1. zinc-blende Ge0.5Si0.5, Y_Si, ordered model, q = +1, Y relaxed off-site, without phonon–carrier scattering, n_def = 1×10²⁰ cm⁻³: HSE06 (partly with r²SCAN force constants) + T-matrix and Boltzmann transport (remark: the same calculation in r2SCAN missed its lab check on dopants that give free carriers; rough, as its electronic state depends on the k-points; the real, disordered material conducts heat much less well) lattice thermal conductivity at 200 K 40.6 W/(m K), lattice thermal conductivity at 400 K 24.8 W/(m K), lattice thermal conductivity at 600 K 19.6 W/(m K)
2. 4H-carborundum, Cr_Si, 4H structure, hexagonal Si lattice site, charge-neutral, spin moment 2 μB per defect, 1×10²⁰ defects per cm³, orientation-averaged: HSE06 (partly with r²SCAN force constants) + T-matrix and Boltzmann transport (remark: the same calculation in r2SCAN missed its lab check; leaves out scattering by the defect's spin or reorientation; from a small supercell, whose images affect the defect strongly) lattice thermal conductivity at 200 K 476 W/(m K), lattice thermal conductivity at 400 K 186 W/(m K), lattice thermal conductivity at 600 K 121 W/(m K)
3. diamond-cubic germanium, Zr_Ge, neutral charge state, relaxed off-site Zr, defect density 1e20 cm^-3: r²SCAN + T-matrix and Boltzmann transport (remark: this method missed its lab check) lattice thermal conductivity at 200 K 38.2 W/(m K), lattice thermal conductivity at 400 K 23.2 W/(m K), lattice thermal conductivity at 600 K 17.0 W/(m K)
4. wurtzite AlN (P63mc), B on N's site, charge -2, no free-carrier scattering, 1e20 defects/cm³, averaged over directions: HSE06 (partly with r²SCAN force constants) + T-matrix and Boltzmann transport (remark: the same calculation in r2SCAN missed its lab check on dopants that give free carriers; the defect's scattering is probably a little low; the change in the bonds probably reaches beyond the atoms calculated) lattice thermal conductivity at 200 K 294 W/(m K), lattice thermal conductivity at 400 K 142 W/(m K), lattice thermal conductivity at 600 K 96.1 W/(m K)
5. α-Al2O3 (R-3c), V on Al's site, charge -1, 3 unpaired electrons, no free-carrier scattering, 1e20 defects/cm³, averaged over directions: PBEsol (partly with r²SCAN force constants) + T-matrix and Boltzmann transport (remark: the same calculation in r2SCAN missed its lab check on dopants that give free carriers; the defect's scattering is probably a little low; leaves out scattering by the defect's spin or reorientation) lattice thermal conductivity at 200 K 56.6 W/(m K), lattice thermal conductivity at 400 K 22.9 W/(m K), lattice thermal conductivity at 600 K 15.0 W/(m K)
6. IGZO (R3m), Na_In, ordered structure, charge state -2, phonon-carrier scattering neglected, defect concentration 1×10²⁰ cm⁻³, directionally averaged: r²SCAN + T-matrix and Boltzmann transport (remark: this method missed its lab check on dopants that give free carriers; the defect's scattering is probably a little low; the change in the bonds probably reaches beyond the atoms calculated; the real, disordered material conducts heat much less well) lattice thermal conductivity at 200 K 33.9 W/(m K), lattice thermal conductivity at 400 K 15.3 W/(m K), lattice thermal conductivity at 600 K 9.99 W/(m K)
7. diamond cubic elemental silicon, Co_Si, charge-neutral paramagnetic centers with 1 unpaired electron, N_def = 1×10^20 cm^-3: r²SCAN + T-matrix and Boltzmann transport (remark: this method missed its lab check; leaves out scattering by the defect's spin or reorientation; rough, as its electronic state depends on the k-points) lattice thermal conductivity at 200 K 53.9 W/(m K), lattice thermal conductivity at 400 K 37.1 W/(m K), lattice thermal conductivity at 600 K 28.7 W/(m K)
8. cubic boron monophosphide, Sn_B, +1 charge state, 1 × 10²⁰ defects per cm³, excluding phonon scattering by free carriers: r²SCAN + T-matrix and Boltzmann transport (remark: this method missed its lab check on dopants that give free carriers) lattice thermal conductivity at 200 K 196 W/(m K), lattice thermal conductivity at 400 K 109 W/(m K), lattice thermal conductivity at 600 K 81.1 W/(m K)
9. B1 magnesia, Sr_Mg, electrically neutral, 1x10^20 defects/cc: PBEsol (partly with r²SCAN force constants) + T-matrix and Boltzmann transport (remark: the same calculation in r2SCAN missed its lab check) lattice thermal conductivity at 200 K 56.4 W/(m K), lattice thermal conductivity at 400 K 30.2 W/(m K), lattice thermal conductivity at 600 K 20.2 W/(m K)
10. wurtzite GaN (P63mc), interstitial O, charge +1, 1 unpaired electron, no free-carrier scattering, 1e20 defects/cm³, averaged over directions: PBEsol (partly with r²SCAN force constants) + T-matrix and Boltzmann transport (remark: the same calculation in r2SCAN missed its lab check on dopants that give free carriers; the defect's scattering is probably a little low; leaves out scattering by the defect's spin or reorientation; from a small supercell, whose images affect the defect strongly) lattice thermal conductivity at 200 K 180 W/(m K), lattice thermal conductivity at 400 K 93.8 W/(m K), lattice thermal conductivity at 600 K 65.8 W/(m K)
11. zinc-blende AlAs (F-43m), Zr on Al's site, charge +1, no free-carrier scattering, 1e20 defects/cm³: HSE06 (partly with r²SCAN force constants) + T-matrix and Boltzmann transport (remark: the same calculation in r2SCAN missed its lab check on dopants that give free carriers; the defect's scattering is probably a little low) lattice thermal conductivity at 200 K 43.8 W/(m K), lattice thermal conductivity at 400 K 26.5 W/(m K), lattice thermal conductivity at 600 K 19.5 W/(m K)
12. zinc-blende GaAs (F-43m), Li on Ga's site, charge -2, no free-carrier scattering, 1e20 defects/cm³: HSE06 (partly with r²SCAN force constants) + T-matrix and Boltzmann transport (remark: the same calculation in r2SCAN missed its lab check on dopants that give free carriers; the defect's scattering is probably a little low; the change in the bonds probably reaches beyond the atoms calculated; from a small supercell, whose images affect the defect strongly) lattice thermal conductivity at 200 K 34.7 W/(m K), lattice thermal conductivity at 400 K 20.4 W/(m K), lattice thermal conductivity at 600 K 14.6 W/(m K)
13. cubic boron monoarsenide, Se_As, +1 charge state, 1 × 10²⁰ defects per cm³, excluding phonon scattering by free carriers: PBEsol (partly with r²SCAN force constants) + T-matrix and Boltzmann transport (remark: the same calculation in r2SCAN missed its lab check on dopants that give free carriers) lattice thermal conductivity at 200 K 1050 W/(m K), lattice thermal conductivity at 400 K 557 W/(m K), lattice thermal conductivity at 600 K 327 W/(m K)
14. zinc-blende InP (F-43m), C on In's site, charge +1, no free-carrier scattering, 1e20 defects/cm³: PBEsol (partly with r²SCAN force constants) + T-matrix and Boltzmann transport (remark: the same calculation in r2SCAN missed its lab check on dopants that give free carriers; the defect's scattering is probably a little low) lattice thermal conductivity at 200 K 30.0 W/(m K), lattice thermal conductivity at 400 K 16.8 W/(m K), lattice thermal conductivity at 600 K 11.5 W/(m K)
15. cubic gallium(III) phosphide, As_Ga, +2 charge state, 1 × 10²⁰ defects per cm³, excluding phonon scattering by free carriers: PBEsol (partly with r²SCAN force constants) + T-matrix and Boltzmann transport (remark: the same calculation in r2SCAN missed its lab check on dopants that give free carriers; the defect's scattering is probably a little low) lattice thermal conductivity at 200 K 115 W/(m K), lattice thermal conductivity at 400 K 53.2 W/(m K), lattice thermal conductivity at 600 K 33.1 W/(m K)
16. wurtzite ZnO (P63mc), Au on Zn's site, charge -1, Au relaxed off the site, no free-carrier scattering, 1e20 defects/cm³, averaged over directions: PBEsol (partly with r²SCAN force constants) + T-matrix and Boltzmann transport (remark: the same calculation in r2SCAN missed its lab check on dopants that give free carriers; the defect's scattering is probably a little low) lattice thermal conductivity at 200 K 31.1 W/(m K), lattice thermal conductivity at 400 K 17.8 W/(m K), lattice thermal conductivity at 600 K 12.3 W/(m K)
17. hexagonal indium(III) nitride, In vacancy, charge state -3, free-carrier scattering neglected, defect concentration 1 × 10²⁰ cm⁻³, directionally averaged: HSE06 (partly with r²SCAN force constants) + T-matrix and Boltzmann transport (remark: the same calculation in r2SCAN missed its lab check on dopants that give free carriers; the defect's scattering is probably a little low; a lower structure may have been missed; this charge state may not be the stable one) lattice thermal conductivity at 200 K 48.0 W/(m K), lattice thermal conductivity at 400 K 30.5 W/(m K), lattice thermal conductivity at 600 K 23.3 W/(m K)
18. wurtzite beryllia (P63mc), F_O, charge state +1, free-carrier scattering neglected, defect concentration 1 × 10²⁰ cm⁻³, directionally averaged: PBEsol (partly with r²SCAN force constants) + T-matrix and Boltzmann transport (remark: the same calculation in r2SCAN missed its lab check on dopants that give free carriers; the defect's scattering is probably a little low) lattice thermal conductivity at 200 K 412 W/(m K), lattice thermal conductivity at 400 K 184 W/(m K), lattice thermal conductivity at 600 K 119 W/(m K)
19. cubic boron nitride, P_B, q = +1, 1 unpaired spin, defect density 1e20 cm⁻³, without phonon-carrier scattering: r²SCAN + T-matrix and Boltzmann transport (remark: this method missed its lab check on dopants that give free carriers; the defect's scattering is probably a little low; leaves out scattering by the defect's spin or reorientation) lattice thermal conductivity at 200 K 903 W/(m K), lattice thermal conductivity at 400 K 350 W/(m K), lattice thermal conductivity at 600 K 272 W/(m K)
20. tetragonal rutile stannic oxide, Ti_Sn, neutral defects, 1 × 10²⁰ cm⁻³, directionally averaged: HSE06 (partly with r²SCAN force constants) + T-matrix and Boltzmann transport (remark: the same calculation in r2SCAN missed its lab check) lattice thermal conductivity at 200 K 69.0 W/(m K), lattice thermal conductivity at 400 K 31.1 W/(m K), lattice thermal conductivity at 600 K 20.0 W/(m K)
21. cubic diamond (carbon), F_i, +1 charge state, 1 × 10²⁰ defects per cm³, excluding phonon scattering by free carriers: PBEsol (partly with r²SCAN force constants) + T-matrix and Boltzmann transport (remark: the same calculation in r2SCAN missed its lab check on dopants that give free carriers; from a small supercell, whose images affect the defect strongly; rough, as an atom is too loosely held to be harmonic) lattice thermal conductivity at 200 K 1800 W/(m K), lattice thermal conductivity at 400 K 707 W/(m K), lattice thermal conductivity at 600 K 537 W/(m K)
22. beta-Si3N4 (P63/m), Fe on Si's site, charge -1, 5 unpaired electrons, no free-carrier scattering, 1e20 defects/cm³, averaged over directions: r²SCAN + T-matrix and Boltzmann transport (remark: this method missed its lab check on dopants that give free carriers; the defect's scattering is probably a little low; leaves out scattering by the defect's spin or reorientation; this method makes the pure crystal's conductivity far too high) lattice thermal conductivity at 200 K 140 W/(m K), lattice thermal conductivity at 400 K 73.4 W/(m K), lattice thermal conductivity at 600 K 51.8 W/(m K)
23. cubic indium sesquioxide, As_O, defect charge +1, As in a relaxed off-site position, scattering by free carriers excluded, 1e20 defects per cm³: HSE06 (partly with r²SCAN force constants) + T-matrix and Boltzmann transport (remark: the same calculation in r2SCAN missed its lab check on dopants that give free carriers; the defect's scattering is probably a little low) lattice thermal conductivity at 200 K 14.1 W/(m K), lattice thermal conductivity at 400 K 7.39 W/(m K), lattice thermal conductivity at 600 K 5.32 W/(m K)
24. m-zirconium oxide, Al_Zr, charge state -1, free-carrier scattering neglected, defect concentration 1 × 10²⁰ cm⁻³, directionally averaged: r²SCAN + T-matrix and Boltzmann transport (remark: this method missed its lab check on dopants that give free carriers; the defect's scattering is probably a little low; the host's anharmonic force constants fit less well than usual) lattice thermal conductivity at 200 K 14.1 W/(m K), lattice thermal conductivity at 400 K 7.28 W/(m K), lattice thermal conductivity at 600 K 5.16 W/(m K)
25. zinc-blende aluminium phosphide, S_P, +1 charge state, 1 × 10²⁰ defects per cm³, excluding phonon scattering by free carriers: PBEsol (partly with r²SCAN force constants) + T-matrix and Boltzmann transport (remark: the same calculation in r2SCAN missed its lab check on dopants that give free carriers; the defect's scattering is probably a little low) lattice thermal conductivity at 200 K 137 W/(m K), lattice thermal conductivity at 400 K 54.4 W/(m K), lattice thermal conductivity at 600 K 33.1 W/(m K)
26. B3 aluminium antimonide, Te_Sb, +1 charge state, 1 × 10²⁰ defects per cm³, excluding phonon scattering by free carriers: HSE06 (partly with r²SCAN force constants) + T-matrix and Boltzmann transport (remark: the same calculation in r2SCAN missed its lab check on dopants that give free carriers; the defect's scattering is probably a little low) lattice thermal conductivity at 200 K 90.1 W/(m K), lattice thermal conductivity at 400 K 42.3 W/(m K), lattice thermal conductivity at 600 K 26.0 W/(m K)
27. β-gallia (C2/m), H_i, charge state +1, free-carrier scattering neglected, defect concentration 1 × 10²⁰ cm⁻³, directionally averaged: r²SCAN + T-matrix and Boltzmann transport (remark: this method missed its lab check on dopants that give free carriers; the defect's scattering is probably a little low) lattice thermal conductivity at 200 K 28.7 W/(m K), lattice thermal conductivity at 400 K 12.8 W/(m K), lattice thermal conductivity at 600 K 8.33 W/(m K)